Simulation summary

Mo2Nb3W (Imma), (001) surface, thickness t = 20.3 Å; HSE; average DOS within approximately ±0.2 eV of the Fermi level: 0.633 states/eV per atom